BaO3Pd [P6_3mc] by mBEEF (remark: doubtful: it includes the strain energy of another functional's geometry) -> enthalpy of formation -1.78 eV/atom